{"formula": "C11H16O5", "sg": "P-1", "xc": "r2SCAN+rVV10", "electron m* at 19° relative to [01−1] [m_0]": 3.6, "electron m* at 20° relative to [111] [m_0]": 5.1, "electron mass 5° off the a-axis [m_0]": 13}
{"formula": "C16H12BrN", "sg": "C2", "xc": "r2SCAN+rVV10", "electron effective mass in a direction tilted 28 degrees from the perpendicular to the ab plane [m_0]": 2.2, "electron effective mass m_e* along the b direction [m_0]": 4.3, "conduction-band effective mass along the [10−1] axis [m_0]": 28}
{"formula": "Cd2SeS", "sg": "P-4m2", "xc": "r2SCAN+rVV10", "effective mass of electrons in the (001) plane [m_0]": 0.13, "m_e* along c [m_0]": 0.13}
{"formula": "CsBaAs", "sg": "Pnma", "xc": "r2SCAN+rVV10", "m_e* along c [m_0]": 0.44, "effective mass of electrons along the crystallographic a axis [m_0]": 0.57, "electron effective mass m_e* along the b direction [m_0]": 0.66}